First-principles data

Task: estimate the rMS-RPBEl result for orthorhombic Ti12HfIn3 (No. 44) (at p = 6 GPa).
Answer: average DOS within approximately ±0.4 eV of the Fermi level 1.094 states/eV per atom